{"compound": "Ti5In", "space_group": "Cmmm", "method": "DFT (r2SCAN)", "PDOS(E_F) of titanium 3d orbitals per eV per atom of Ti": 0.82, "PDOS(E_F) of indium 5s orbitals per eV per atom of In": 0.009, "PDOS(E_F) of indium 5p orbitals per eV per atom of In": 0.27}
{"compound": "La3Cu2", "space_group": "P4/mbm", "method": "DFT (r2SCAN)", "density of states at the Fermi energy [per eV per atom]": 1.06}